Calculated properties

Formula & Space group & Case & Method & Result \\
\hline
Bi$_{2}$InSb$_{3}$Te$_{9}$ & P3m1 & tin on the bismuth site (site 1 of 2), 1-in-6 replacement & HSE06+D3(BJ) & calculated occupied-unoccupied gap 0.000 eV \\
TaTi3Rh4Cu16 & P-43m & - & PET-OMat-S (machine-learned potential) & Hill shear modulus 60.98 GPa; Young's modulus (Voigt–Reuss–Hill average) 162.7 GPa; highest Gamma-point phonon wavenumber of the calculated cell 381.4 cm-1; ΔH$_{mix}$ relative to TaRhCu$_{4}$ (F-43m) and TiRhCu$_{4}$ (F-43m) -0.843 meV per atom; polycrystalline Poisson's ratio ν (Hill average) 0.334; longitudinal wave velocity of the polycrystalline aggregate 5.093 km/s \\